Calculated properties

With r2SCAN molecular dynamics, we obtain for one impact of a neutral 50 eV Ar atom on H-terminated Si(100)-(2×1) (one H per dimer atom) (incident at 55° from the normal, on a line that passes 1.07 Å from H 1.4 Å above the top and 1.85 Å from Si at the top, slab at 0 K) (remark: not checked against measurements; one trajectory, not a mean) a final kinetic energy of the scattered Ar atom of 5.23 eV, a scattered Ar energy normalized to its incident energy of 10.5 %, an Ar reflection angle (from the surface normal) of 25 deg, a deflection angle of the reflected Ar from its incoming direction of 101 deg, a kinetic energy of the SiH2 ejected from the front of 4.67 eV and an exit angle of the SiH2 ejected from the front (from the normal) of 58 degrees.